Simulation summary

We ran DFT (PBEsol) on AlCuTe4Zn2 (I-42m, No. 121) (temperature: 300) and found that its lattice thermal conductivity along c at 300 K by the Boltzmann equation in PBEsol is 12.04 W/(m K).

When LaS6Y3 (P21/m, No. 11) (temperature: 300) is calculated with DFT (PBEsol), the lattice thermal conductivity along c at 300 K by the Boltzmann equation in PBEsol is 3.48 W/(m K).